r2SCAN gives interstitial Ag in amorphous SiOCN containing 11% H (net charge 0, mean of the cells) (remark: the glass is a bond-switching model) a QTAIM charge of Ag at the transition state of migration of 0.11 e, a total magnetic moment at the transition state of migration of 1 μB, a nearest-neighbour distance of Ag at the migration saddle point of 2.32 Å and a strain energy of the glass at the transition state of migration of 0.48 eV.

HSE06 gives Mg substituting for Hf paired with the Cu interstitial in monoclinic hafnia [#14] (charge 0, spin 1/2, about C1 symmetry, nucleus: Hf with 7 O at 2.00 to 2.28 Å, 3.77 Å from the atom with the most spin) (remark: hardly checked against measurements for such a metal; the isotropic part lacks core polarization) a ¹⁷⁷Hf Fermi contact hyperfine interaction of 4.03 MHz and a ¹⁷⁷Hf anisotropic hyperfine parameter b (A∥ = a + 2b) of 0.76 MHz.

LAK on r2SCAN geometries predicts that an O atom (bonded to 3 In and 1 Zn; 3.46 Å from the defect) at an O vacancy (charge 0; the missing O was bonded to 2 In, 1 Ga and 1 Zn; nearest metals Ga at 1.5 Å, In at 2.1 Å, In at 2.6 Å, Zn at 2.9 Å and Zn at 3.0 Å) in In-Ga-Zn oxide (amorphous, 3:2:1 metal atomic ratio) (remark: such values missed their lab check; a learned potential made the glass) has a ¹⁷O quadrupole coupling C_Q (eQV_zz/h) of 2.18 MHz.

transition-state theory on HSE06-D3(BJ)//r2SCAN+rVV10 with a ωB97M-V cluster correction gives the reaction O-SiHCl2* + NH3 → O-SiCl2(NH2)* + H2 (co-reactant's ligand exchange; following O-H* + SiHCl3 → O-SiHCl2* + HCl; the grafted Si is bonded to one O of the surface) on α-cristobalite SiO2(101) with 4.9 single silanols per nm² (1.63 nm² cell) (remark: r2SCAN+rVV10 missed its lab check on barriers) a log10 k for the surface reaction of the adsorbed reactant (k in s⁻¹, 300 °C) of -1.3 and a log10 k for the surface reaction of the adsorbed reactant (k in s⁻¹, 400 °C) of 0.7.

HSE06 gives a complex of added Cl and an As dangling bond (back bonds to two Ga and one In) in the vicinity of the Al2O3–In0.5Ga0.5As(110) interface (0.6 Å beneath interface 1 in In0.5Ga0.5As, upper (110) In0.5Ga0.5As–Al2O3 interface) (remark: one site in one model; shallow levels aren't counted; a lower structure may be missing; the passivant doesn't stay bonded at the defect; the defect moves or rebonds away from this site; its depth differs with its charge) a thermodynamically stable charge state for EF at the In0.5Ga0.5As valence band maximum of 0.00 e and an equilibrium charge state with EF at the conduction band edge of In0.5Ga0.5As of -2 e.

transition-state theory with Eckart tunneling on ωB97M-V//ωB97X-D3(BJ) predicts that the gas-phase ligand transfer Pt(CH3)2(1,5-cod) + AlI3 → Pt(CH3)(1,5-cod)I + Al(CH3)I2 (cod: 1,5-cyclooctadiene) (remark: not checked against measurements; part of the path wasn't followed, so the barrier may be higher; overstated, as the saddle lies below the reactants) has a log10 of the reaction efficiency k/k_coll at 100 °C in the high-pressure limit of 0.0, a log10 of the reaction efficiency k/k_coll at 200 °C in the high-pressure limit of -0.1, a log10 of the reaction efficiency k/k_coll at 300 °C in the high-pressure limit of -0.7 and a log10 of the reaction efficiency k/k_coll at 400 °C in the high-pressure limit of -1.5.

r2SCAN predicts that an In atom (bonded to 6 O; 3.75 Å from the defect) at an O vacancy holding one H (charge -1; as H on metal; the missing O was bonded to 3 In; nearest metals In at 1.7 Å, In at 1.9 Å, In at 2.3 Å, Zn at 3.0 Å and In at 3.8 Å) in In-Zn-O in the amorphous phase (In:Zn at. ratio 5:1) (remark: such values missed their lab check, which had only other elements; a learned potential made the glass; it may ionize in a larger cell; metals trap two of the electrons, and in HSE06 such forms are almost never as stable as charge +1) has a C_Q (e²qQ/h) of ¹¹⁵In of 201 MHz and a ηQ of 0.61.

rev-vdW-DF2 predicts that chd adsorbed on Ru(0001) precovered with 1.9 chd per nm² (1.59 nm² cell, chd: 1,3-cyclohexadiene) has a net QTAIM charge on the adsorbate of -0.44 e, an adsorption-induced work function change of -0.19 eV and an ω_max of the adsorbate (harmonic) of 3029 cm-1.

r2SCAN ΔSCF on HSE06 geometries gives an O atom (bonded to 2 Al at 1.72 Å with an angle of 133°; 2.8 Å from the defect's centre; 2.1 Å into the amorphous Al2O3 from the interface) at an O vacancy with added N (charge -1; 1.8 Å into the amorphous Al2O3 from the interface) in a stack of amorphous Al2O3 on amorphous InGaZnO4 (remark: atoms' shifts narrowly missed their lab check; one small model of the interface) a ΔEB(O 1s) relative to the same atom in the defect-free system of -0.64 eV.

BEEF-vdW on rescaled rev-vdW-DF2 geometries gives Pd_W in WSi2(112) (tetragonal, Si-terminated, site depth 3.1 Å) (remark: the same calculation in rev-vdW-DF2 missed its lab check on pure metals) an E_f(Pd_W) with respect to solid Pd and W of 0.86 eV and an energy of segregation from the corresponding site 5.1 Å deep to this site (negative if favorable) of -0.51 eV.

LAK ΔSCF on r2SCAN geometries predicts that an O atom (neighbours Zn at 1.95 Å (which has 4 O), Zn at 1.95 Å (4 O), Zn at 1.99 Å (3 O), Zn at 2.06 Å (4 O); 2.98 Å from the defect) at an O vacancy (charge 0; the missing O was bonded to 1 Ga and 2 Zn; nearest metals Zn at 1.3 Å, Ga at 1.6 Å, Zn at 1.7 Å, Zn at 3.4 Å and Ga at 3.5 Å) in Ga-Zn-O in the amorphous phase (Ga:Zn at. ratio 1:2) (remark: not checked against measurements; a learned potential made the glass) has an O 1s core-level shift (CLS) from the mean O binding energy in the pristine film of -0.90 eV.

RPBE//rev-vdW-DF2 gives the surface reaction HCOOH_ads → HCO_ads + OH_ads over Ir(100) a reaction barrier measured from the adsorbed reactant of 0.49 eV and a transition-state level on the energy profile, with the gas-phase reactant as zero of 0.29 eV.